Calculated properties

compound & space group & case & functional & result \\
\hline
Co1 Fe1 Ni4 & No. 25 & neutral Ni-on-Fe antisite defect, periodic cell with 36 atoms & r²SCAN & density of states N(E) averaged over approximately EF ± 0.4 eV 0.856 states/eV per atom; degree of spin polarisation around EF -67.81 %; net spin magnetic moment per cell 43.61 Bohr magnetons; largest on-site spin moment 3.085 Bohr magnetons \\
In5 Pd11 & No. 10 & - & r²SCAN & density of states N(E) averaged over approximately EF ± 0.4 eV 0.349 states/eV per atom \\